{"formula": "silyl-transfer reaction TaI5 + SiHCl3 → Ta(SiCl3)I4 + HI in the gas phase", "xc": "transition-state theory with Eckart tunneling on ωB97M-V//ωB97X-D3(BJ)", "remark": "not checked against measurements", "log10 rate constant (cm3 molecule-1 s-1, 100 °C, high-P limit)": -32.2, "log10 rate constant (cm3 molecule-1 s-1, 200 °C, high-P limit)": -28.8, "log10 rate constant (cm3 molecule-1 s-1, 300 °C, high-P limit)": -26.6, "log10 rate constant (cm3 molecule-1 s-1, 400 °C, high-P limit)": -25.0}
{"formula": "Rh(CH2CHCH2)(CO) + SiH2Cl2 → Rh(CH2CHCH2)(SiH2Cl)Cl(CO) (gas phase, oxidative addition)", "xc": "transition-state theory with Eckart tunneling on CCSD(T)//ωB97X-D3(BJ)", "remark": "the same calculation in ωB97M-V missed its lab check on rates; part of the path wasn't followed, so the barrier may be higher; a lower saddle may exist; overstated, as the saddle lies below the reactants; may be far slower at low pressure; its basis overbinds saddles with such heavy atoms, so the barrier is probably too low", "log10 rate constant (cm3 molecule-1 s-1, 100 °C, high-P limit)": -9.6, "log10 rate constant (cm3 molecule-1 s-1, 200 °C, high-P limit)": -9.7, "log10 rate constant (cm3 molecule-1 s-1, 300 °C, high-P limit)": -10.4, "log10 rate constant (cm3 molecule-1 s-1, 400 °C, high-P limit)": -11.0}
{"formula": "gas-phase ligand exchange Ga(CH3)3 + Si(CH3)3(N(CH3)2) → Ga(N(CH3)2)(CH3)2 + Si(CH3)4", "xc": "transition-state theory with Eckart tunneling on PW6B95-D3(BJ)//ωB97X-D3(BJ)", "remark": "not checked against measurements", "log10 rate constant (cm3 molecule-1 s-1, 100 °C, high-P limit)": -33.0, "log10 rate constant (cm3 molecule-1 s-1, 200 °C, high-P limit)": -29.7, "log10 rate constant (cm3 molecule-1 s-1, 300 °C, high-P limit)": -27.5, "log10 rate constant (cm3 molecule-1 s-1, 400 °C, high-P limit)": -25.9}
{"formula": "gas-phase protolysis NbCp(CO)4 + N2H4 → Nb(NH2NH)(CO)4 + CpH", "xc": "transition-state theory with Eckart tunneling on r²SCAN-D4//ωB97X-D3(BJ)", "remark": "the same calculation in ωB97M-V missed its lab check on rates", "log10 rate constant (cm3 molecule-1 s-1, 100 °C, high-P limit)": -29.3, "log10 rate constant (cm3 molecule-1 s-1, 200 °C, high-P limit)": -26.3, "log10 rate constant (cm3 molecule-1 s-1, 300 °C, high-P limit)": -24.3, "log10 rate constant (cm3 molecule-1 s-1, 400 °C, high-P limit)": -22.9}
{"formula": "gas-phase ligand exchange Pt(MeCp)(CH3)3 + SiH(CH3)3 → PtH(MeCp)(CH3)2 + Si(CH3)4", "xc": "transition-state theory with Eckart tunneling on PW6B95-D3(BJ)//ωB97X-D3(BJ)", "remark": "not checked against measurements; part of the path wasn't followed, so the barrier may be higher; a far lower saddle may exist; another path may be far faster", "log10 rate constant (cm3 molecule-1 s-1, 100 °C, high-P limit)": -42.4, "log10 rate constant (cm3 molecule-1 s-1, 200 °C, high-P limit)": -36.9, "log10 rate constant (cm3 molecule-1 s-1, 300 °C, high-P limit)": -33.3, "log10 rate constant (cm3 molecule-1 s-1, 400 °C, high-P limit)": -30.7}
{"formula": "gas-phase ligand exchange Co(Me-amd)2 + BH3 → CoH(Me-amd) + BH2N(C(CH3)(NCH3))(CH3)", "case": "Me-amd: N,N'-dimethylacetamidinate", "xc": "transition-state theory with Eckart tunneling on ωB97M-V//ωB97X-D3(BJ)", "remark": "not checked against measurements; in ωB97M-V at 300 °C it's limited by collisions, so only an upper bound; a far lower saddle may exist; overstated, as the saddle lies below the reactants; the pair may be trapped as a complex; a second search found a slower path, over a saddle", "log10 rate constant (cm3 molecule-1 s-1, 100 °C, high-P limit)": -9.2, "log10 rate constant (cm3 molecule-1 s-1, 200 °C, high-P limit)": -9.2, "log10 rate constant (cm3 molecule-1 s-1, 300 °C, high-P limit)": -9.1, "log10 rate constant (cm3 molecule-1 s-1, 400 °C, high-P limit)": -9.1}
{"formula": "ReF6 + HI → ReF5I + HF (gas-phase protonolysis)", "xc": "transition-state theory with Eckart tunneling on r²SCAN-D4//ωB97X-D3(BJ)", "remark": "the same calculation in ωB97M-V missed its lab check on rates; strong spin-orbit coupling is left out", "log10 rate constant (cm3 molecule-1 s-1, 100 °C, high-P limit)": -27.2, "log10 rate constant (cm3 molecule-1 s-1, 200 °C, high-P limit)": -24.3, "log10 rate constant (cm3 molecule-1 s-1, 300 °C, high-P limit)": -22.3, "log10 rate constant (cm3 molecule-1 s-1, 400 °C, high-P limit)": -20.9}
{"formula": "the gas-phase protolysis Pt(CH3O)(CH3)(cod) + CH3OH → Pt(CH3O)2(cod) + CH4", "case": "cod: 1,5-cyclooctadiene", "xc": "transition-state theory with Eckart tunneling on PBE0-D3(BJ)//ωB97X-D3(BJ)", "remark": "the same calculation in ωB97M-V missed its lab check on rates", "log10 rate constant (cm3 molecule-1 s-1, 100 °C, high-P limit)": -36.2, "log10 rate constant (cm3 molecule-1 s-1, 200 °C, high-P limit)": -31.9, "log10 rate constant (cm3 molecule-1 s-1, 300 °C, high-P limit)": -29.0, "log10 rate constant (cm3 molecule-1 s-1, 400 °C, high-P limit)": -26.9}
{"formula": "silyl-transfer reaction MoOCl3 + SiH2Cl2 → MoO(SiHCl2)Cl2 + HCl in the gas phase", "xc": "transition-state theory with Eckart tunneling on PBE0-D3(BJ)//ωB97X-D3(BJ)", "remark": "not checked against measurements", "log10 rate constant (cm3 molecule-1 s-1, 100 °C, high-P limit)": -28.2, "log10 rate constant (cm3 molecule-1 s-1, 200 °C, high-P limit)": -25.5, "log10 rate constant (cm3 molecule-1 s-1, 300 °C, high-P limit)": -23.6, "log10 rate constant (cm3 molecule-1 s-1, 400 °C, high-P limit)": -22.3}
{"formula": "TaHBr4 + H2 → TaH2Br3 + HBr (gas-phase protonolysis)", "xc": "transition-state theory with Eckart tunneling on PBE0-D3(BJ)//ωB97X-D3(BJ)", "remark": "the same calculation in ωB97M-V missed its lab check on rates", "log10 rate constant (cm3 molecule-1 s-1, 100 °C, high-P limit)": -29.5, "log10 rate constant (cm3 molecule-1 s-1, 200 °C, high-P limit)": -25.6, "log10 rate constant (cm3 molecule-1 s-1, 300 °C, high-P limit)": -23.1, "log10 rate constant (cm3 molecule-1 s-1, 400 °C, high-P limit)": -21.4}
{"formula": "Si(CH3)4 + PH3 → CH3Si(CH3)2PH2 + CH4 (gas-phase protonolysis)", "xc": "transition-state theory with Eckart tunneling on ωB97M-V//ωB97X-D3(BJ)", "remark": "this method missed its lab check on rates", "log10 rate constant (cm3 molecule-1 s-1, 100 °C, high-P limit)": -53.6, "log10 rate constant (cm3 molecule-1 s-1, 200 °C, high-P limit)": -45.0, "log10 rate constant (cm3 molecule-1 s-1, 300 °C, high-P limit)": -39.4, "log10 rate constant (cm3 molecule-1 s-1, 400 °C, high-P limit)": -35.4}
{"formula": "Co(CO)2(NO) + HBr → CoHBr(CO)2(NO) (gas phase, oxidative addition)", "xc": "transition-state theory with Eckart tunneling on PBE0-D3(BJ)//ωB97X-D3(BJ)", "remark": "the same calculation in ωB97M-V missed its lab check on rates; spin-contaminated; overstated, as the saddle lies below the reactants; may be far slower at low pressure", "log10 rate constant (cm3 molecule-1 s-1, 100 °C, high-P limit)": -11.5, "log10 rate constant (cm3 molecule-1 s-1, 200 °C, high-P limit)": -11.9, "log10 rate constant (cm3 molecule-1 s-1, 300 °C, high-P limit)": -12.1, "log10 rate constant (cm3 molecule-1 s-1, 400 °C, high-P limit)": -12.3}
{"formula": "the gas-phase protolysis VCl4 + N2H4 → V(NH2NH)Cl3 + HCl", "xc": "transition-state theory with Eckart tunneling on PBE0-D3(BJ)//ωB97X-D3(BJ)", "remark": "the same calculation in ωB97M-V missed its lab check on rates; overstated, as the saddle lies below the reactants", "log10 rate constant (cm3 molecule-1 s-1, 100 °C, high-P limit)": -10.3, "log10 rate constant (cm3 molecule-1 s-1, 200 °C, high-P limit)": -11.1, "log10 rate constant (cm3 molecule-1 s-1, 300 °C, high-P limit)": -11.6, "log10 rate constant (cm3 molecule-1 s-1, 400 °C, high-P limit)": -12.0}
{"formula": "the gas-phase ligand exchange Ga(CH3)3 + SiF4 → Ga(CH3)2F + SiF3CH3", "xc": "transition-state theory with Eckart tunneling on PW6B95-D3(BJ)//ωB97X-D3(BJ)", "remark": "not checked against measurements", "log10 rate constant (cm3 molecule-1 s-1, 100 °C, high-P limit)": -24.4, "log10 rate constant (cm3 molecule-1 s-1, 200 °C, high-P limit)": -22.3, "log10 rate constant (cm3 molecule-1 s-1, 300 °C, high-P limit)": -20.9, "log10 rate constant (cm3 molecule-1 s-1, 400 °C, high-P limit)": -19.9}
{"formula": "gas-phase protolysis Rh(EtCp)(chd) + PH3 → Rh(PH2)(chd) + EtCpH", "case": "EtCpH: 1-ethylcyclopentadiene, chd: 1,3-cyclohexadiene", "xc": "transition-state theory with Eckart tunneling on ωB97M-V//ωB97X-D3(BJ)", "remark": "this method missed its lab check on rates", "log10 rate constant (cm3 molecule-1 s-1, 100 °C, high-P limit)": -32.5, "log10 rate constant (cm3 molecule-1 s-1, 200 °C, high-P limit)": -28.5, "log10 rate constant (cm3 molecule-1 s-1, 300 °C, high-P limit)": -25.9, "log10 rate constant (cm3 molecule-1 s-1, 400 °C, high-P limit)": -24.1}
{"formula": "gas-phase reaction HfCpCl3 + SiCl(OSiH3)3 → HfCl4 + Si(OSiH3)3(cyclo[CHCHCHCHCH])", "case": "second reactant: a molecular model of a chloride; surface modeled: silica", "xc": "transition-state theory with Eckart tunneling on ωB97M-V//ωB97X-D3(BJ)", "remark": "not checked against measurements", "log10 rate constant (cm3 molecule-1 s-1, 100 °C, high-P limit)": -46.1, "log10 rate constant (cm3 molecule-1 s-1, 200 °C, high-P limit)": -40.1, "log10 rate constant (cm3 molecule-1 s-1, 300 °C, high-P limit)": -36.1, "log10 rate constant (cm3 molecule-1 s-1, 400 °C, high-P limit)": -33.3}
{"formula": "SiH3OCH3 + H2 → SiH4 + CH3OH (gas-phase protonolysis)", "xc": "transition-state theory with Eckart tunneling on PW6B95-D3(BJ)//ωB97X-D3(BJ)", "remark": "the same calculation in ωB97M-V missed its lab check on rates", "log10 rate constant (cm3 molecule-1 s-1, 100 °C, high-P limit)": -41.3, "log10 rate constant (cm3 molecule-1 s-1, 200 °C, high-P limit)": -35.2, "log10 rate constant (cm3 molecule-1 s-1, 300 °C, high-P limit)": -31.1, "log10 rate constant (cm3 molecule-1 s-1, 400 °C, high-P limit)": -28.2}
{"formula": "gas-phase ligand exchange MoHCp(CO)3 + Al(CH3)3 → Mo(CH3)Cp(CO)3 + AlH(CH3)2", "xc": "transition-state theory with Eckart tunneling on PBE0-D3(BJ)//ωB97X-D3(BJ)", "remark": "not checked against measurements", "log10 rate constant (cm3 molecule-1 s-1, 100 °C, high-P limit)": -40.3, "log10 rate constant (cm3 molecule-1 s-1, 200 °C, high-P limit)": -35.0, "log10 rate constant (cm3 molecule-1 s-1, 300 °C, high-P limit)": -31.6, "log10 rate constant (cm3 molecule-1 s-1, 400 °C, high-P limit)": -29.1}
{"formula": "gas-phase oxygen transfer Ir(hfac)(CO)2 + N2O → IrO(hfac)(CO)2 + N2", "case": "hfac: hexafluoroacetylacetonate", "xc": "transition-state theory with Eckart tunneling on PW6B95-D3(BJ)//ωB97X-D3(BJ)", "remark": "the same calculation in ωB97M-V missed its lab check on rates; a far lower saddle may exist", "log10 rate constant (cm3 molecule-1 s-1, 100 °C, high-P limit)": -39.5, "log10 rate constant (cm3 molecule-1 s-1, 200 °C, high-P limit)": -34.0, "log10 rate constant (cm3 molecule-1 s-1, 300 °C, high-P limit)": -30.4, "log10 rate constant (cm3 molecule-1 s-1, 400 °C, high-P limit)": -27.8}
{"formula": "gas-phase abstraction Cu(P(CH3)3)(acac) + H → Cu(P(CH2)(CH3)2)(acac) + H2", "case": "acac: acetylacetonate", "xc": "transition-state theory with Eckart tunneling on ωB97M-V//ωB97X-D3(BJ)", "remark": "not checked against measurements", "log10 rate constant (cm3 molecule-1 s-1, 100 °C, high-P limit)": -15.3, "log10 rate constant (cm3 molecule-1 s-1, 200 °C, high-P limit)": -14.4, "log10 rate constant (cm3 molecule-1 s-1, 300 °C, high-P limit)": -13.7, "log10 rate constant (cm3 molecule-1 s-1, 400 °C, high-P limit)": -13.2}
{"formula": "SiH2I2 + HBr → SiHBrI2 + H2 (gas-phase protonolysis)", "xc": "transition-state theory with Eckart tunneling on CCSD(T)//ωB97X-D3(BJ)", "remark": "the same calculation in ωB97M-V missed its lab check on rates; its basis overbinds saddles with such heavy atoms, so the barrier is probably too low", "log10 rate constant (cm3 molecule-1 s-1, 100 °C, high-P limit)": -35.4, "log10 rate constant (cm3 molecule-1 s-1, 200 °C, high-P limit)": -30.7, "log10 rate constant (cm3 molecule-1 s-1, 300 °C, high-P limit)": -27.5, "log10 rate constant (cm3 molecule-1 s-1, 400 °C, high-P limit)": -25.3}
{"formula": "the gas-phase abstraction Ti(CH3)2Cp2 + H → Ti(CH2)(CH3)Cp2 + H2", "xc": "transition-state theory with Eckart tunneling on r²SCAN-D4//ωB97X-D3(BJ)", "remark": "not checked against measurements", "log10 rate constant (cm3 molecule-1 s-1, 100 °C, high-P limit)": -9.8, "log10 rate constant (cm3 molecule-1 s-1, 200 °C, high-P limit)": -9.9, "log10 rate constant (cm3 molecule-1 s-1, 300 °C, high-P limit)": -10.0, "log10 rate constant (cm3 molecule-1 s-1, 400 °C, high-P limit)": -10.0}
{"formula": "gas-phase oxidative addition Ir(acac)(cod) + CH4 → IrH(acac)(CH3)(cod)", "case": "acac: acetylacetonate, cod: 1,5-cyclooctadiene", "xc": "transition-state theory with Eckart tunneling on r²SCAN-D4//ωB97X-D3(BJ)", "remark": "the same calculation in ωB97M-V missed its lab check on rates; may be far slower at low pressure", "log10 rate constant (cm3 molecule-1 s-1, 100 °C, high-P limit)": -29.7, "log10 rate constant (cm3 molecule-1 s-1, 200 °C, high-P limit)": -26.2, "log10 rate constant (cm3 molecule-1 s-1, 300 °C, high-P limit)": -23.8, "log10 rate constant (cm3 molecule-1 s-1, 400 °C, high-P limit)": -22.1}
{"formula": "gas-phase oxidative addition Cu(hfac) + CH3CH2I → Cu(C2H5)(hfac)I", "case": "hfac: hexafluoroacetylacetonate", "xc": "transition-state theory with Eckart tunneling on ωB97M-V//ωB97X-D3(BJ)", "remark": "this method missed its lab check on rates; overstated, as the saddle lies below the reactants; may be far slower at low pressure; backside and radical paths weren't searched", "log10 rate constant (cm3 molecule-1 s-1, 100 °C, high-P limit)": -11.4, "log10 rate constant (cm3 molecule-1 s-1, 200 °C, high-P limit)": -12.2, "log10 rate constant (cm3 molecule-1 s-1, 300 °C, high-P limit)": -12.7, "log10 rate constant (cm3 molecule-1 s-1, 400 °C, high-P limit)": -13.1}
{"formula": "Ti(CH3)Cl3 + N2H4 → Ti(NH2NH)Cl3 + CH4 (gas-phase protonolysis)", "xc": "transition-state theory with Eckart tunneling on CCSD(T)//ωB97X-D3(BJ)", "remark": "the same calculation in ωB97M-V missed its lab check on rates; its basis overbinds saddles with such heavy atoms, so the barrier is probably too low", "log10 rate constant (cm3 molecule-1 s-1, 100 °C, high-P limit)": -18.0, "log10 rate constant (cm3 molecule-1 s-1, 200 °C, high-P limit)": -17.4, "log10 rate constant (cm3 molecule-1 s-1, 300 °C, high-P limit)": -17.0, "log10 rate constant (cm3 molecule-1 s-1, 400 °C, high-P limit)": -16.7}
{"formula": "the gas-phase protolysis Mo(CH2CHCH2)4 + CH3OH → Mo(CH2CHCH2)3(CH3O) + CH3CHCH2", "xc": "transition-state theory with Eckart tunneling on r²SCAN-D4//ωB97X-D3(BJ)", "remark": "the same calculation in ωB97M-V missed its lab check on rates", "log10 rate constant (cm3 molecule-1 s-1, 100 °C, high-P limit)": -19.9, "log10 rate constant (cm3 molecule-1 s-1, 200 °C, high-P limit)": -18.7, "log10 rate constant (cm3 molecule-1 s-1, 300 °C, high-P limit)": -17.9, "log10 rate constant (cm3 molecule-1 s-1, 400 °C, high-P limit)": -17.3}